compound  space group  system  theory  remark  isotropic hyperfine coupling constant of ¹⁷⁷Hf [MHz]  ¹⁷⁷Hf anisotropic hyperfine parameter b (A∥ = a + 2b) [MHz]
orthorhombic hafnium oxide  Pca2₁  Y_Hf-Y_Hf complex, charge -1, spin 1/2, about C1 symmetry, nucleus: Hf with 7 O at 2.05 to 2.21 Å, 2.12 Å from the atom with the most spin  r2SCAN on HSE06 geometries  this charge is never the stable one; the electron may be partly the host's own; the isotropic part lacks core polarization  -18.0  -0.59
zircon-type hafnium silicate  -  Y_Hf defect, charge 0, spin 1/2, about C1 symmetry, nucleus: Hf with 8 O at 2.04 to 2.29 Å, 2.11 Å from the atom with the most spin  PBEsol on HSE06 geometries  the defect's images may have set the spin's place; the isotropic part lacks core polarization  -11.6  -0.43
HZO  Pc  Sc_Hf-C_O complex, polar orthorhombic phase, Hf and Zr in alternate (001) planes, charge 0, spin 1/2, on the O site with 2 Hf and 1 Zr at a mean 2.11 Å, about C1 symmetry, nucleus: Hf with 6 O at 2.09 to 2.39 Å and 1 C at 2.23 Å, 2.23 Å from the atom with the most spin  r2SCAN on HSE06 geometries  this charge is never the stable one; the isotropic part lacks core polarization  202  16.0
beta-silicon nitride  -  Oᵢ-Hf_Si complex, charge -1, spin 1/2, about C1 symmetry, nucleus: Hf with 4 N at 1.99 to 2.08 Å and 1 O at 2.04 Å, part of the defect, 2.04 Å from the atom with the most spin  PBEsol on HSE06 geometries  this charge is never the stable one; the isotropic part lacks core polarization  -19.8  1.97
cubic Y2O3  Ia-3  Hf on Y's site next to interstitial H, charge +1, spin 1/2, on the Y site with 6 O at a mean 2.28 Å, about C1 symmetry, nucleus: Hf with 6 O at 2.11 to 2.12 Å, part of the defect, 4.42 Å from the atom with the most spin  DD-PBE0 on HSE06 geometries  this charge is never the stable one; the isotropic part lacks core polarization  5.16  0.56